Calculated properties

[EAM (force field)] Fe3Pd (Pmmn): lowest zone-center optical phonon frequency (negative if imaginary) = 97.01 1/cm
[PBEsol] tetragonal Zn₂ScPN₄ (#82): lowest zone-center optical phonon frequency (negative if imaginary) = 161.4 1/cm, mean high-frequency relative permittivity = 6.163, static refractive index n(0) averaged over directions = 2.482, extraordinary minus ordinary refractive index = 0.030